{"formula": "gas-phase dissociation InMe2(SiMe3)⁻ → InMe2⁻ + SiMe3", "xc": "ωB97M-V//ωB97X-D3(BJ)", "remark": "not checked against measurements", "dissociation energy D_0 [eV]": 1.92}
{"formula": "Ti3P", "sg": "P42/n", "xc": "optB88-vdW//rev-vdW-DF2", "remark": "not checked against measurements", "ΔH_f(298 K) from Ti(s) and P(s, black), harmonic approximation [eV/atom]": -0.857}
{"formula": "one Na atom on defect-free freestanding single-layer 1T-HfSe2", "case": "relaxed adsorption geometry", "xc": "r²SCAN+rVV10", "remark": "the spin state depends on the k-mesh", "μ_Na (Hirshfeld) [μB]": 0.00, "total spin moment M_tot [μB]": 1}
{"formula": "Si monovacancy near the interface between SiO2 and Si(110)", "case": "Si region, 2.9 Å from interface no. 1, 4 Si in the site's first coordination shell, ε_F at the Si valence band top, atoms exchanged with elemental Si", "xc": "r²SCAN", "remark": "one site in one model; a nearby site is lower; a lower state of another sort isn't counted; not checked against measurements", "ΔH_f (q = +1) [eV]": 3.78, "ΔH_f (q = -2) [eV]": 4.91}